Calculated properties

La2Si2O7 (amorphous), reaction La-O + H2 → La-H + H-O of one molecule with one La-O bond, at one 2.53 Å bond picked as typical, with the attacked La bonded to 8 O, and the leaving O to 4 La at angles of 93°, 103° and 111° to the bond | PBE0-D3(BJ) on r2SCAN+rVV10 geometries (remark: barely checked against measurements; a learned potential made the glass; other bonds change too; probably about 0.2 eV too low, to judge by coupled cluster on molecules; the search is unsure in glasses with a metal) | activation energy relative to the molecule's lowest-energy state next to the bond 1.59 eV
(110) surface of GaP, otherwise clean, reaction AsH3(g) + Cl* → AsH2* + HCl(g) (exchange with a surface group; the molecule's H atom bonds to the surface group's Cl atom, and the rest of the molecule stays on the surface) at a surface Ga atom, a neighbouring P bears H, 1.25 nm² cell | rev-vdW-DF2//r2SCAN+rVV10 (remark: not checked against measurements; the barrier may be largely the molecule's release from another site) | E(TS) − E(adsorbed reactants) 1.23 eV | saddle-point energy relative to the reactant asymptote 0.42 eV | reverse activation energy relative to the adsorbed products 0.02 eV | overall kinetic barrier (largest E_later − E_earlier over all pairs of states, counting desorption) 1.60 eV
otherwise H-passivated Si(110) surface, reaction I* + H* → HI(g) (recombinative desorption) at two top atoms that face each other across a trough (Si-I and Si-H), 1.25 nm² cell | rev-vdW-DF2//r2SCAN+rVV10 (remark: r2SCAN+rVV10 missed its lab check on barriers; no saddle was found) | ΔE‡ 3.11 eV
amorphous SiO2 with 4.1 × 10¹⁴ F atoms/cm², etch step (*O)2SiF2 + HCl(g) → (*O)SiClF2 + *OH (HCl breaking the Si-O back bond; once the site has reacted with 1 HF), at the Si that starts bonded to F at 1.56, F at 1.57, O at 1.60 and O at 1.60 Å, whose 1.60 Å bond breaks, 1.45 nm² cell | HSE06-D3(BJ)//r2SCAN+rVV10 with a CCSD(T) cluster correction (remark: r2SCAN+rVV10 missed its lab check on barriers; one patch of a glass that a learned potential made; one site of one small amorphous model; the surface is metastable, as it has a lower form) | E(TS) − E(adsorbed reactants) 1.59 eV | saddle-point energy relative to the separated-reactant asymptote 1.33 eV | ΔE‡_rev 1.08 eV | effective barrier (largest energy rise from an earlier to a later state along the pathway) 1.59 eV
3C-SiC(001) (2×1), H-covered apart from the site, reaction H(g) + CH3* → CH2* + H2(g) (abstraction by a radical) at a surface Si atom, a neighbouring Si bears H, 1.52 nm² cell | r2SCAN+rVV10 (remark: this method missed its lab check on barriers; a lower path may exist; the surface has already gained unpaired spins) | surface reaction barrier from the adsorbed reactant, E_act 0.82 eV
HfF4(-111), ligand transfer F* + AlCl(CH3)2 → Cl* + AlF(CH3)2, which hands Cl to a top Hf atom (originally bonded to 6 F), 1.78 nm² cell | ωB97M-V//r2SCAN+rVV10 (remark: r2SCAN+rVV10 missed its lab check on barriers; a higher saddle may lie on the way; a lower path may exist) | forward activation barrier starting from the adsorbed reactant 0.12 eV | saddle-point energy relative to the separated reactants -1.58 eV | reverse activation energy from the adsorbed products 0.09 eV
hydroxylated wurtzite ZnO(0001), with 5.6 bridging OH per nm², reaction O-H* + Zn(acac)2 → O-Zn(acac)* + Hacac (first ligand exchange), 1.08 nm² cell | RPBE//r2SCAN+rVV10 (remark: r2SCAN+rVV10 missed its lab check on barriers; crowded by its periodic images; the polar slab has an unscreened field) | kinetic barrier, largest minimum-to-TS energy rise 0.87 eV | ΔETS with reactants at infinite separation as reference 1.37 eV | reverse barrier (from the adsorbed state) 0.31 eV
(001)-(2×1) surface of Si0.25Ge0.75, hydrogen-terminated away from the reaction site, reaction Cl* + H* → HCl(g) (recombinative desorption) at neighbouring atoms of two dimers in one row (Si-Cl and Si-H), 2.51 nm² cell | r2SCAN+rVV10 (remark: this method missed its lab check on barriers; a lower path may exist; one random arrangement of the alloy) | ΔE‡ 3.03 eV | reverse activation energy from the adsorbed products 0.06 eV | overall kinetic barrier for reaction and desorption (largest cumulative climb between any state and a later one) 3.19 eV
β-Si3N4(10-10) (clean surface), etch step SF6(g) → F (on 1 Si) + SF5 (near the surface, with no covalent bond to it), with the surface's N-Si and N-Si parted (SF6 breaking its S-F bond), 1.32 nm² cell | r2SCAN+rVV10 (remark: not checked against measurements; no saddle was found; the barrier from the intact adsorbed state is unknown) | activation barrier with respect to the path's initial configuration 0.00 eV
amorphous AlOF, ligand transfer F* + Ga(NMe2)3 → NMe2* + GaF(NMe2)2, which hands NMe2 to a top Al atom (originally bonded to 4 F and 2 O), 1.39 nm² cell | r2SCAN+rVV10 (remark: this method missed its lab check on barriers; a higher saddle may lie on the way; a lower path may exist; one site of one small amorphous model; the barrier may be largely the molecule's release from another site; the starting site has a lower form) | forward activation barrier starting from the adsorbed reactant 3.41 eV | saddle-point energy relative to the separated reactants -0.06 eV | reverse activation energy from the adsorbed products 2.04 eV | overall barrier height with desorption, max(Ej − Ei) for state j after state i 3.49 eV
TeO2 (amorphous), reaction Te-O + H2O → Te-OH + H-O of one molecule with one Te-O bond, at one 2.13 Å bond picked for a low transition state, with the attacked Te bonded to 4 O, and the leaving O to 2 Te at an angle of 112° to the bond | r2SCAN on r2SCAN+rVV10 geometries (remark: barely checked against measurements; a learned potential made the glass; other bonds change too; probably about 0.2 eV too low, to judge by coupled cluster on molecules; includes the molecule's move from another atom, where it may react more easily; a higher saddle may lie on the way) | activation energy relative to the molecule's lowest-energy state next to the bond 0.66 eV
H/Ge(111) at a coverage of one H on every top-layer Ge atom, etch step (*Ge)SiH3 + HCl(g) → *GeH + SiH3Cl(g) (HCl breaking the last Si-Ge back bond), 1.25 nm² cell | HSE06-D3(BJ)//r2SCAN+rVV10 with a ωB97M-V cluster correction (remark: r2SCAN+rVV10 missed its lab check on barriers) | E(TS) − E(adsorbed reactants) 1.56 eV | saddle-point energy relative to the separated-reactant asymptote 1.38 eV | reverse activation energy relative to the adsorbed products 2.09 eV | overall barrier height (greatest energy of any state above any preceding one, desorption steps included) 1.56 eV